DFT results

[r2SCAN+rVV10] Al(NMe2)3 adsorbed on Si(100)-(2×1), with one OH and one H on each dimer, and every OH on the same side of the row, coverage 0.85 per nm², intact (remark: not checked against measurements; counts from the monomer, though the vapour can be largely dimers; at best metastable, as a reacted form is lower in r2SCAN+rVV10): adsorbate binding energy Eb (more negative = stronger binding) = -1.54 eV
[r2SCAN-D4//PBE0-D3(BJ)] gas-phase reaction cyclo[CH2CH2CH2CH2CH2CH2CHCH] → cyclo[CH2CH2CH2CHCHCH2CHCH] + H2 (remark: not checked against measurements): reaction enthalpy at 298 K = 109.4 kJ mol⁻¹